Computed values

| Compound | Symmetry | Functional | Atomic volume [Å³/atom] |
|---|---|---|---|
| Co-Pt-Al compound CoPtAl2 | P4/mmm | GGA-PBE | 13 |